Computed values

- FeRuCaSi2 [I-4m2]: DFT (PBEsol) DOS within ~0.4 eV of EF 0.764 states/eV per atom
- CsH2N, (110)-oriented slab, approximately 10 Å thick, indexed in the ordered unit cell, with Li on the outermost H sites: HSE12 VBM depth below vacuum 1.82 eV
- Lu4SiCCl4 [P2/m]: HSE06+D3(BJ) theoretical bandgap 0.00 eV
- In2ZnTi9 [P4/mmm], neutral antisite Zn on the In sublattice, 24 atoms/cell: hybrid DFT (HSE06) DOS within ~0.4 eV of EF 0.840 states/eV per atom
- Ni2AsPO8 [Imm2]: DFT (PBEsol) volume 8.8 Å3/atom
- TaLi2O3(010) surface [C2/m], 13.2 Å thick film: DFT (LDA) specific surface energy 2.23 J/m^2
- Sn2InMg9 [P4/mmm]: r2SCAN+SOC DOS within ~0.4 eV of EF 0.362 states/eV per atom
- ZrNaRb2OF5 [I4mm], neutral antisite Na on the Rb sublattice, 30 atoms/cell: DFT (PBEsol) theoretical widest gap in the density of states around EF 5.059 eV, theoretical E_gap (HOMO-LUMO) 5.059 eV
- Cu6Au5Ni(010) surface [Cmmm], 11.7 Å thick film: hybrid DFT (HSE06) (remark: doubtful: it includes the strain energy of another functional's geometry) specific surface energy 1.15 J/m^2
- Ga4AuIr3Sr2 [C222], substitutional Ge on the Ga site (site 1 of 3), 1 in every 12 substituted: hybrid DFT (HSE06) DOS within ~0.4 eV of EF 0.379 states/eV per atom
- Na3Mn2SbO6 [C2/m], neutral Mn vacancy, 48-atom cell: r2SCAN+rVV10 total spin moment per cell 3 Bohr magnetons, largest local spin magnetic moment μ_spin 4.370 Bohr magnetons
- Li5CuO4 [C2/m]: hybrid DFT (HSE06) ΔEf -1.60 eV/atom